First-principles data

rev-vdW-DF2//r²SCAN+rVV10 run on a-HfO2 with a surface OH coverage of 6.7 per nm², GaCl3 adsorbed, 1.19 nm² of surface per supercell (remark: not checked against measurements; includes a surface proton's move; one patch of a glass that a learned potential made) finished: adsorption energy for molecular (undissociated) adsorption, negative if favourable = -2.05 eV
r²SCAN+rVV10 run on bare ruthenium(0001), bis(ethylcyclopentadienyl)ruthenium adsorbed on a full inhibitor layer of chlorotrimethylsilane (bound by SiMe3Cl → SiC3H8Cl* + ½ H2; 2.5 per nm²), 1.57 nm² of surface per supercell (remark: not checked against measurements) finished: adsorption energy for molecular (undissociated) adsorption, negative if favourable = -0.66 eV